First-principles data

| formula | symmetry | theory | result | measured |
|---|---|---|---|---|
| monoclinic AgCuSb₂S₄ | C2/c, No. 15 | HSE06 hybrid DFT | theoretical band gap Eg 2.11 eV | - |
| SiTe2 | P21/c | r²SCAN+rVV10 | D_calc 4.41 g/cm³; E_hull (compound itself excluded from the hull) 11 meV atom⁻¹; E_coh per atom 3.35 eV atom⁻¹ | SiTe2 (CdI2 type, P-3m1): density 4.39 g/cm³ (pycnometry) |
| tetragonal PdTi₉O₂₀ | I4̄, No. 82 | r²SCAN+U | G 63 GPa; modulus of elasticity 171 GPa | - |
| monoclinic Cs₂₀Li₂Cu₈TiNb₈MoTe₄₀ | C2, No. 5 | r2SCAN meta-GGA | average sound velocity vm 1.12 km/s; maximum speed of sound in any direction 3.03 km/s; minimum sound velocity over all directions 0.45 km/s; polycrystalline acoustic impedance 9.8 MRayl; amorphous limit of the lattice thermal conductivity at 300 K from the Cahill model 0.20 W/m-K | - |